Calculated properties

At the r²SCAN+rVV10 level, the reaction Si-C + HBr → Si-Br + H-C of one molecule with one Si-C bond in a-SiCN:H with 39 at.% H (modeled as Si₃₆N₂₂C₂₈H₅₄) (at one 1.92 Å bond picked for a low transition state, with the attacked Si bonded to 2 N and 2 C, and the leaving C to 1 H and 3 Si at angles of 93°, 102° and 146° to the bond, before the molecule comes) (remark: the glass is a bond-switching model) shows a Bader charge of the attacked Si of 2.87 e and a Bader charge of the leaving C of -2.11 e.